At the PET-MAD-S 1.6 (machine-learned potential) level, MgInF6 [Fm-3m] shows a formation enthalpy of -2.73 eV/atom. According to HSE06, Al1 Ga1 In1 P2 Sb1 [No. 8] has a formation enthalpy of -0.32 eV/atom. At the r2SCAN+rVV10 level, Br2 Pd1 Se6 [No. 2] shows a formation enthalpy of -0.24 eV/atom. According to HSE06, Ge4 Hf1 V4 Zr3 [No. 107] has a formation enthalpy of -0.80 eV/atom. At the PBEsol level, Al2 C1 [No. 194] shows a formation enthalpy of -0.02 eV/atom. At the TPSS level, Ca1 O6 Si1 Te1 [No. 149] shows a formation enthalpy of -2.20 eV/atom. According to LDA, As1 Ga3 In2 P4 [No. 44] (remark: doubtful: it includes the strain energy of another functional's geometry) has a formation enthalpy of -0.30 eV/atom. According to PET-MAD-S 1.6 (machine-learned potential), Au1 In3 Sc4 [No. 123] has a formation enthalpy of -0.59 eV/atom. According to LDA, Cd3SnSe4 [I-42m] has a formation enthalpy of -0.38 eV/atom. According to PBEsol, C1 Nb2 Zr1 [No. 65] has a formation enthalpy of -0.41 eV/atom. At the LDA level, Li3As (lithium arsenide) [No. 225] (remark: doubtful: it includes the strain energy of another functional's geometry) shows a formation enthalpy of -0.75 eV/atom. In the lab, Li3As (P63/mmc) shows a formation enthalpy of -340 kJ/mol. At the r2SCAN level, Al2 As3 Ga2 P1 [No. 8] shows a formation enthalpy of -0.56 eV/atom.